Computed values

MN12-SX gives TlKS (#62) an onset of strong absorption (10 per μm) of 3.080 eV, a reflectance at 589 nm of 20.18 %, a refractive index at 589 nm of 2.631, an extinction coefficient at 589 nm of 0.008, a refractive index at 193 nm of 1.033 and an extinction coefficient at 193 nm of 1.697.
DFT-PBEsol predicts that SnSeO$_5$ (#15) has an onset of strong absorption (10 per μm) of 3.323 eV, a reflectance at 589 nm of 13.62 %, a refractive index at 589 nm of 2.169, an extinction coefficient at 589 nm of 0.009, a refractive index at 193 nm of 1.911 and an extinction coefficient at 193 nm of 0.604.
DFT-HSE06 predicts that lanthanum orthoantimonate (LaSbO$_4$) (#15) has an onset of strong absorption (10 per μm) of 5.491 eV, a reflectance at 589 nm of 9.985 %, a refractive index at 589 nm of 1.924, an extinction coefficient at 589 nm of 0.000, a refractive index at 193 nm of 2.247 and an extinction coefficient at 193 nm of 0.312.
mTASK gives rock-salt cadmium sulfide an onset of strong absorption (10 per μm) of 3.753 eV, a reflectance at 589 nm of 19.66 %, a refractive index at 589 nm of 2.593, an extinction coefficient at 589 nm of 0.000, a refractive index at 193 nm of 1.480 and an extinction coefficient at 193 nm of 2.355. In experiments on CdS (wurtzite, P63mc), the refractive index is 2.529.
DFT-PBEsol predicts that barium orthothiophosphate (Ba$_3$P$_2$S$_8$) (#164) has an onset of strong absorption (10 per μm) of 3.187 eV, a reflectance at 589 nm of 21.82 %, a refractive index at 589 nm of 2.753, an extinction coefficient at 589 nm of 0.004, a refractive index at 193 nm of 2.224 and an extinction coefficient at 193 nm of 1.588.
TASK gives oxygen-site sulfur (2-fold site) in In$_6$TeO$_{12}$ (#148) (doped with 4.17% sulfur) an onset of strong absorption (10 per μm) of 4.068 eV, a reflectance at 589 nm of 10.94 %, a refractive index at 589 nm of 1.989, an extinction coefficient at 589 nm of 0.000, a refractive index at 193 nm of 2.127 and an extinction coefficient at 193 nm of 0.479.
DFT-r2SCAN predicts that Hg$_2$MgBe$_2$Se$_3$Te$_2$ (#8) has an onset of strong absorption (10 per μm) of 2.320 eV, a reflectance at 589 nm of 28.10 %, a refractive index at 589 nm of 3.224, an extinction coefficient at 589 nm of 0.303, a refractive index at 193 nm of 2.043 and an extinction coefficient at 193 nm of 2.137.
HLE17 predicts that a neutral vacancy on the gallium sublattice in In$_2$GaN$_3$ (#157) (36-site supercell) has an onset of strong absorption (10 per μm) of 2.269 eV, a reflectance at 589 nm of 18.27 %, a refractive index at 589 nm of 2.418, an extinction coefficient at 589 nm of 0.389 and a refractive index at 193 nm of 2.010.